First-principles data

crystal; system; method; remark; result
two-atom system of uncharged Al and Cs in free space; b = 0 trajectory on the lowest electronic state found, as a function of relative translational energy; scalar-relativistic r2SCAN; not checked against measurements; "distance of closest approach at 1 eV 2.334 Å; distance of closest approach at 3 eV 2.101 Å; distance of closest approach at 10 eV 1.774 Å; distance of closest approach at 30 eV 1.458 Å; distance of closest approach at 100 eV 1.095 Å; distance of closest approach at 300 eV 0.804 Å"
two-atom system of uncharged Y and Cd in free space; b = 0 trajectory on the lowest electronic state found, as a function of relative translational energy; scalar-relativistic PBE0; not checked against measurements; "distance of closest approach at 1000 eV 0.687 Å; distance of closest approach at 3000 eV 0.484 Å"
an isolated pair of neutral Mn and Pd atoms; lowest electronic state found, head-on collision, by centre-of-mass energy; scalar-relativistic PBE0; not checked against measurements; "distance of closest approach at 1000 eV 0.602 Å; distance of closest approach at 3000 eV 0.4226 Å"
two-atom system of uncharged C and Tc in free space; b = 0 trajectory on the lowest electronic state found, as a function of relative translational energy; scalar-relativistic MP2; not checked against measurements; "distance of closest approach at 1000 eV 0.4016 Å; distance of closest approach at 3000 eV 0.2583 Å"
two-atom system of uncharged Sr and W in free space; b = 0 trajectory on the lowest electronic state found, as a function of relative translational energy; scalar-relativistic PBE0; "not checked against measurements; lacks spin-orbit coupling, which matters here"; "distance of closest approach at 1 eV 2.255 Å; distance of closest approach at 3 eV 2.000 Å; distance of closest approach at 10 eV 1.707 Å; distance of closest approach at 30 eV 1.465 Å; distance of closest approach at 100 eV 1.184 Å"
two-atom system of uncharged Y and I in free space; b = 0 trajectory on the lowest electronic state found, as a function of relative translational energy; scalar-relativistic CCSD(T); not checked against measurements; distance of closest approach at 3000 eV 0.4987 Å
an isolated pair of neutral Fe and Rh atoms; lowest electronic state found, head-on collision, by centre-of-mass energy; scalar-relativistic r2SCAN; not checked against measurements; "distance of closest approach at 1000 eV 0.601 Å; distance of closest approach at 3000 eV 0.4239 Å"
two-atom system of uncharged Cu and Ru in free space; b = 0 trajectory on the lowest electronic state found, as a function of relative translational energy; scalar-relativistic Hartree-Fock; not checked against measurements; "distance of closest approach at 1000 eV 0.607 Å; distance of closest approach at 3000 eV 0.4339 Å"
two-atom system of uncharged Y and Rh in free space; b = 0 trajectory on the lowest electronic state found, as a function of relative translational energy; scalar-relativistic MP2; "not checked against measurements; less sure, as one determinant describes the pair poorly; far from CCSD(T), as second order isn't enough"; "distance of closest approach at 1 eV 1.614 Å; distance of closest approach at 3 eV 1.576 Å; distance of closest approach at 10 eV 1.482 Å"
an isolated pair of neutral Al and Cr atoms; lowest electronic state found, head-on collision, by centre-of-mass energy; scalar-relativistic CCSD(T); not checked against measurements; "distance of closest approach at 1 eV 1.931 Å; distance of closest approach at 3 eV 1.744 Å; distance of closest approach at 300 eV 0.656 Å; distance of closest approach at 1000 eV 0.4325 Å; distance of closest approach at 3000 eV 0.2832 Å"
two-atom system of uncharged Ni and Pb in free space; b = 0 trajectory on the lowest electronic state found, as a function of relative translational energy; scalar-relativistic Hartree-Fock; "not checked against measurements; lacks spin-orbit coupling, which matters here"; "distance of closest approach at 3 eV 2.016 Å; distance of closest approach at 10 eV 1.715 Å; distance of closest approach at 30 eV 1.442 Å; distance of closest approach at 100 eV 1.156 Å; distance of closest approach at 300 eV 0.906 Å"
two-atom system of uncharged Sb and Cs in free space; b = 0 trajectory on the lowest electronic state found, as a function of relative translational energy; scalar-relativistic LDA; not checked against measurements; "distance of closest approach at 1000 eV 0.744 Å; distance of closest approach at 3000 eV 0.535 Å"